Computed values

## ordered WS₁.₅Se₀.₅ (P3̄m1, trigonal)
PET-OMat-S+D3(BJ) (machine-learned potential) results
V/N: 18.2 Å³ per atom